Calculated properties

AlN (aluminum nitride), Be–Li complex (Be_{Al}–Li_{Al}), q = -1, S = 1, approximate C1 symmetry by DD-PBE0 on HSE06 geometries => net spin on all the Al atoms 0.01 electrons, net spin on all the Be atoms -0.01 electrons, net spin on all the Li atoms 0.07 electrons, net spin on all the N atoms 1.92 electrons